First-principles data

Within rev-vdW-DF2 with HSE06 band edges, Si on Pb's site in galena (PbS) [Fm-3m] (with the pure elements as reservoirs) (remark: not checked against measurements) is found to have a formation energy with Fermi level in mid gap of 1.01 eV and a most stable charge with Fermi level in mid gap of 2 e. An O atom (bonded to 1 In and 2 Ga; 3.81 Å from the defect) at an O vacancy (charge 0; the missing O was bonded to 1 In and 2 Ga; nearest metals Ga at 1.6 Å, In at 1.7 Å, Ga at 2.2 Å, Zn at 2.9 Å and In at 3.1 Å) in amorphous In-Ga-Zn-O (In:Ga:Zn = 2:3:1) was studied in HSE06 on r²SCAN geometries (remark: such values missed their lab check; a learned potential made the glass), where its quadrupole coupling C_Q of ¹⁷O equals 4.83 MHz. Within PBE0-D3(BJ)/SMD//B3LYP-D4, the aqueous oxidation of the Si-Si bond of Si(OH)3-SiH2CH3 (a cluster model of carbon-doped silicon) by peracetic acid (3 further explicit waters, etchant at 1 mol/L, multistep oxidation) (remark: this method missed its lab check; in ωB97M-V/SMD it lies below a neighboring minimum, so is no barrier from that side) is found to have a Gibbs energy of the second transition state relative to the separated reactants (H transfer, 25 °C) of 52.6 kJ/mol. An O atom (neighbours Ga at 1.82 Å (which has 4 O), Zn at 1.90 Å (4 O), Zn at 1.94 Å (4 O)) in a-InGaZnO4 obtained at a quenching rate of 3 K ps⁻¹ (sample 7, generated by quenching, no defect introduced, smeared by 1 eV, energy axis anchored to the peak position measured for ZnO) was studied in LAK with a full core hole on r²SCAN geometries (remark: such values missed their lab check; a learned potential made the glass), where its onset of the O K-edge absorption (where the cross-section reaches 0.25 Mb) equals 532.33 eV, its centroid of the O K-edge absorption (over 528 to 548 eV) equals 538.80 eV, its peak energy of the O K-edge absorption (1st of 2 peaks) equals 534.0 eV and its peak energy of the O K-edge absorption (2nd of 2 peaks) equals 542.5 eV. Within r²SCAN ΔSCF on r²SCAN+rVV10 geometries, a surface Zr atom (bonded to 6 O, and to N of the adsorbate; 1.5 Å below the adsorbate-free surface's top heavy atom) beside the adsorbed product of the step O-Hf(NMe2)3* + H2O → O-Hf(NMe2)2(OH)* + HNMe2 (earlier: Hf(NMe2)4 binds at O-H and loses NMe2 as HNMe2) on hydroxylated monoclinic ZrO2(-111), with 4.5 bridging OH per nm² (coverage 0.75 per nm²) (remark: its lab check passed, but had no case like this; the product may have lower forms; less sure for a transition metal in a compound) is found to have a core-level Zr 3d5/2 binding-energy shift (relative to the substrate's own line) of -0.08 eV, an initial-state part of the Zr 3d5/2 shift (relative to the substrate's own line) of -0.09 eV and a final-state (screening) part of the Zr 3d5/2 shift (relative to the substrate's own line) of 0.01 eV. Within r2SCAN meta-GGA, monolayer SnSiSeTe adopting the SnS structure, with Si and Se located above Sn and Te (relaxed from a polar initial structure) (remark: not checked against measurements; the polarization's branch is taken from another method; another form is lower than the polar one) is found to have an in-plane 2D polarization of 496 pC/m and an effective charge of a metal atom over its polar displacement of 4.2 e. Within HSE06 ΔSCF on r²SCAN+rVV10 geometries, a surface Al atom (bonded to F and 4 O, and to C of the adsorbate; 1.7 Å below the adsorbate-free surface's top heavy atom) beside intact adsorbed Pt(MeCp)Me3 on amorphous Al2O3 bearing 7.2 fluorine atoms per square nanometer (adsorption density 0.90 nm⁻²) (remark: its lab check passed, but had no case like this; one small patch, and a learned potential made the glass; the surface is metastable, as it has a lower form) is found to have a core-level Al 2p3/2 binding-energy shift (relative to the substrate's own line) of 0.21 eV. W-doped cubic SrTiO3 (Pm-3m) with 3.7% of the Ti sites substituted (6.2×10²⁰ cm⁻³) (neutral dopants on a regular lattice, r2SCAN cell of the dopant-free crystal, SOC off) was studied in TASK on r²SCAN geometries (remark: the same calculation in HSE06 missed its lab check), where its theoretical change in the band gap on doping (between the host-like band edges) equals 0.037 eV. Within HSE06 on r²SCAN geometries, a Zn atom (bonded to 4 O; 3.95 Å from the defect) at interstitial H (charge +1; as a hydroxyl; nearest metals Zn at 2.4 Å, Zn at 2.4 Å, Zn at 2.6 Å, Ga at 2.7 Å and Zn at 2.7 Å) in amorphous ternary oxide containing gallium and zinc in a mole ratio of 1 to 1 (remark: such values missed their lab check; a learned potential made the glass; includes a lasting rearrangement of the glass) is found to have a quadrupole coupling C_Q of ⁶⁷Zn of 24.8 MHz. A Zn atom (bonded to 4 O at 1.94 to 2.05 Å) (the higher in coupling of 2 such) in amorphous In-Ga-Zn oxide (In:Ga:Zn = 5:1:6) (defect-free, quenched sample 6) was studied in r2SCAN meta-GGA (remark: such values missed their lab check; a learned potential made the glass), where its quadrupole coupling C_Q of ⁶⁷Zn equals 20.6 MHz and its field-gradient asymmetry η equals 0.12. Within harmonic transition-state theory on RPBE//rev-vdW-DF2, the reaction CH2CH* → CH2* + CH* on Al/Cu-terminated θ-CuAl2(101) (remark: the barrier may be too low, as DFT didn't follow the whole path) is found to have a log10 of the forward rate constant in s⁻¹ (200 °C) of -2.1, a log10 of the forward rate constant in s⁻¹ (300 °C) of 0.5, a log10 of the forward rate constant in s⁻¹ (400 °C) of 2.3 and a log10 of the backward rate constant in s⁻¹ (300 °C, per site at unit coverages) of 7.5. The (Ge_Ga–Zn_Ga) defect complex in wurtzite GaN [P6_3mc, #186] (charge 0, atom: N with 1 Ge at 1.85 Å, 2 Ga at 1.95 to 1.96 Å and 1 Zn at 2.07 Å, 1.8 Å from the defect) was studied in r2SCAN meta-GGA, where its Bader charge of N (ground state) equals -1.60 e and its change in the Bader charge of N (from the perfect crystal) equals 0.01 e. The (Si_Hf–W_Hf) defect complex in monoclinic HfO2 (lowest-energy structure taken separately for each charge) was studied in HSE06 hybrid DFT (remark: the supercell may bias an open shell's anisotropy; not checked against measurements), where its lowest principal value of the elastic dipole (positive if it expands the crystal) (charge 0) equals -19.7 eV, its middle principal value of the elastic dipole (positive if it expands the crystal) (charge 0) equals -1.8 eV and its highest principal value of the elastic dipole (positive if it expands the crystal) (charge 0) equals 1.6 eV. The reaction In(SCH3)3* → In vacancy + In(SCH3)3(g) at a top In atom (originally bonded to 6 F) on InF3(01-12) slab (1.17 nm² surface cell) was studied in HSE06-D3(BJ)//r²SCAN+rVV10 (remark: not checked against measurements; a state may be metastable), where its desorption energy of the etch product equals 3.89 eV. An ordered monolayer of the phosphonic acid C4H11O3P (R-PO(OH)2 → RPO3H* + ½ H2, R = butyl) on unmodified copper (110) (surface density 4.46 molecules per nm², 2 in each cell) was studied in r²SCAN+rVV10 on rev-vdW-DF2 geometries (remark: not checked against measurements), where its work function of the uncoated surface equals 4.55 eV. a 5-atom Cu cluster on bare Si0.5Ge0.5(100) (p(2×2), tilted dimers) (minimum-energy configuration found, non-reacted with the surface) was studied in r²SCAN+rVV10 (remark: this method missed its lab check; an atom lies within the surface; includes a change of depth between the clusters; rests on an intact structure that is metastable against reacting with the surface), where its energy to detach one atom as an isolated adatom equals 0.50 eV and its energy to split into adsorbed clusters of 3 and 2 atoms equals 0.54 eV. Pb_Si in alpha-quartz SiO2 [P3_221, #154] (charge -1, spin 1/2, about C1 symmetry, nucleus: O with 2 Si at 1.62 Å, 3.28 Å from the atom with the most spin) was studied in r²SCAN on HSE06 geometries (remark: in a test radical the isotropic part was over 25% off the all-electron value), where its isotropic ¹⁷O hyperfine coupling a equals -10.6 MHz and its axial ¹⁷O hyperfine coupling b (A∥ = a + 2b) equals -1.19 MHz. Within ωB97M-V//r²SCAN+rVV10, the reaction O-La(iPrCp)2* + H2O → O-La(iPrCp)(OH)* + iPrCpH (co-reactant's ligand exchange; following O-H* + La(iPrCp)3 → O-La(iPrCp)2* + iPrCpH; the grafted La is bonded to one O and two OH of the surface) on hydroxylated (0001) slab of hexagonal La2O3 bearing 10.0 OH per square nanometer of surface (1.20 nm² surface cell) (remark: r2SCAN+rVV10 missed its lab check on barriers; the barrier may be largely the molecule's release from another site) is found to have an activation barrier (from the adsorbed state) of 0.97 eV, a transition-state energy (relative to the separated reactants) of 0.22 eV and a reverse barrier (from the adsorbed products) of 0.34 eV. a freestanding (0001)-oriented film of wurtzite ZnO (P63mc, 7 cation layers thick) (OH⁻/H⁺ adsorbed on the positive/negative polar surface, 2 of each per 2×2 supercell of area 36 Å²) was studied in r²SCAN+rVV10 (remark: not checked against measurements), where its mean bond length of O bound to 4 cations (at the polarization's positive face) equals 1.98 Å, its mean Bader charge of O bound to 4 cations (at the polarization's positive face) equals -1.26 e, its mean bond length of OH bound to 3 cations (at the polarization's positive face) equals 2.17 Å and its mean Bader charge of OH bound to 3 cations (at the polarization's positive face) equals -0.70 e. Sc(Me-amd)3 adsorbed on Al/Sc-terminated Al3Sc(111) (Me-amd: N,N'-dimethylacetamidinate) was studied in optB88-vdW//rev-vdW-DF2 (remark: the same calculation in rev-vdW-DF2 missed its lab check on binding energies), where its harmonic free energy of adsorption at 10 Pa (300 °C) equals -0.56 eV and its harmonic free energy of adsorption at 10 Pa (400 °C) equals -0.19 eV. Within PBE0-D3(BJ)/SMD//B3LYP-D4, the cleavage of the Nb-N bond by aqueous F⁻ in the NbO(OH)2-NHNbO(OH)2 cluster model of an oxidized Nb nitride surface (3 additional explicit water molecules, 1 M etchant, pathway in which the metal first binds the incoming group) (remark: this method missed its lab check; the change with temperature is unreliable; the metal has fewer neighbors than in many solids, so may react far more easily than its film; the metal may hold too few waters; ωB97M-V's barriers on metals are below measured ones; forms with a further bridge, which can be much lower, were left out) is found to have a log10 of the Eyring rate per bond in s⁻¹ (80 °C, 1 mol/L of etchant) of 8.7. Within r2SCAN meta-GGA, an In atom (with a share of the trapped electrons; neighbours O at 2.19, 2.23, 2.27 and 2.29 Å; nearest metal In at 3.10 Å; 3.23 Å from the defect) at interstitial H (charge -1; as a hydroxyl; nearest metals In at 2.7 Å, In at 2.8 Å, Zn at 2.9 Å, In at 3.2 Å and In at 3.3 Å) in amorphous In-Ga-Zn oxide (In:Ga:Zn = 10:1:1) (remark: not checked against measurements; a learned potential made the glass; it may ionize in a larger cell; metals trap two of the electrons, and in HSE06 such forms are almost never as stable as charge +1; without the cell's charged background, about 0.2 eV higher per unit of positive charge; with the core hole its sign may differ) is found to have an initial-state In 1s binding-energy shift (relative to its element's mean in the defect-free film) of 0.31 eV and an initial-state In 1s binding-energy shift (relative to the same atom without the defect) of 0.12 eV. Within HSE06 on r²SCAN+rVV10 geometries, HfO2 (polar orthorhombic Pca2₁) doped with Y on 12.5% of the cation sublattice and charge-balanced by vacancies on 3.12% of O sites ((001) film, biaxial strain ε = +2%, one Hf28Y4O62 quasirandom cell, lowest-lying unconstrained +P to −P path found, 32 f.u.) is found to have a theoretical band gap (at the transition state) of 5.31 eV. Within harmonic transition-state theory on RPBE//rev-vdW-DF2, SiH3CH3_ad → CH3_ad + SiH3_ad on NiSi(010) (Ni/Si-term., b < a < c) (remark: a pose with a barely broken bond is lower) is found to have a log10 of the backward rate constant in s⁻¹ (300 °C, per site at unit coverages) of -0.2.